formula & symmetry & theory & average Cl nearest-neighbor distance [Å] \\
\hline
ZrCl$_{4}$ (zirconium tetrachloride) & #13 & PBE+D3(BJ) & 2.413 \\